DFT results

1. Ni1 Si2 (Fm$\bar{3}$m), Si$_\text{i}$ center, most stable open-site configuration found, dumbbells excluded: r2SCAN + dilute-defect thermodynamics (remark: not checked against measurements; which defect holds an off-stoichiometry is unsure) effective formation energy at 300 °C in the stoichiometric crystal 4.15 eV, Arrhenius formation energy at 300 °C in Ni-rich material (0.2 at.% excess Ni) 4.60 eV, Arrhenius formation energy at 300 °C in Si-rich material (0.2 at.% excess Si) 3.85 eV